Calculated properties

With r2SCAN molecular dynamics, we obtain for the recoil ejection of O from the surface of initially bare W(110), then modified (added O: 10.6 per nm²) (kick along the outward normal to the O atom, which has 3 O-W bonds to the surface and is outermost, 0.85 nm² cell at 0 K, one trajectory after a recoil of 7.486 eV) a restoring force on the oxygen atom at t = 5.9 fs of 5.51 eV/Å, a restoring force on the oxygen atom at t = 13.4 fs of 5.25 eV/Å, a restoring force on the oxygen atom at t = 24.58 fs of 1.74 eV/Å, a restoring force on the oxygen atom at t = 37.37 fs of 0.81 eV/Å and a restoring force on the oxygen atom at t = 58.37 fs of 0.34 eV/Å.